IrMo₂Ni in Cmmm by r2SCAN => ρ_calc 13.17 g/cc, mean distance to the closest neighbouring atom 2.654 Å, lattice constant a 5.309 Å, b-axis lattice constant 7.781 Å, unit-cell edge length c 2.703 Å, mean bond length between the Ir site and its 12 nearest neighbours 2.703 Å
Al₂La₄O in I4/mmm by r2SCAN => formation energy from the elements -1.05 eV per atom
Ag₂BaS₂Se₂Sn in C2 by LDA (remark: doubtful: it includes the strain energy of another functional's geometry) => formation energy from the elements -0.74 eV per atom
HgSc₂SeTe₃ in P1, on the lattice of HgAl2SeTe3 by HSE06 => calculated Eg 1.65 eV